{"compound": "alpha-quartz GeO2", "space_group": "P3121", "system": "Hf on Ge's site", "method": "HSE06", "remark": "this charge state isn't settled", "shortest Hf–O bond length, q = +4 [Å]": 1.87, "Hf off-site displacement, q = +4 [Å]": 2.15, "shortest Hf–O bond length, q = 0 [Å]": 1.94, "Hf off-site displacement, q = 0 [Å]": 0.13}
{"compound": "tetragonal barium metatitanate", "system": "Hf replacing Ti (Hf_Ti)", "method": "DD-RSH-CAM", "remark": "the perfect host is probably unstable at 0 K; this charge state isn't settled", "shortest Hf–O bond length, q = +1 [Å]": 2.01, "Hf off-site displacement, q = +1 [Å]": 0.09, "shortest Hf–O bond length, q = 0 [Å]": 2.01, "Hf off-site displacement, q = 0 [Å]": 0.08}
{"compound": "ferroelectric lithium metaniobate", "system": "Hf replacing Li (Hf_Li)", "method": "r²SCAN", "remark": "this charge state isn't settled", "shortest Hf–O bond length, q = +2 [Å]": 2.00, "Hf off-site displacement, q = +2 [Å]": 0.03}
{"compound": "monoclinic gallium sesquioxide", "system": "Hf replacing Ga (Hf_Ga), 4i Wyckoff site, 6 O neighbours, mean distance 2.00 Å", "method": "r²SCAN", "shortest Hf–O bond length, q = +1 [Å]": 2.01, "Hf off-site displacement, q = +1 [Å]": 0.07}